* Na₂Zn₃Te₄ in P4̄3m, No. 215, +1% biaxial strain parallel to (111), zero out-of-plane strain: DFT-LDA mh* (harmonic average over directions) 0.227 mₑ, elastic strain energy 1.138 meV/atom, average of the two in-plane principal stresses (tension taken as positive) 0.775 GPa
* InAlN2 in P3m1: PBEsol+D3(BJ) GH 73.60 GPa, Young's modulus (Voigt–Reuss–Hill average) 191.9 GPa, elastic stiffness c11 262.1 GPa, elastic stiffness c12 109.9 GPa, elastic stiffness c13 97.98 GPa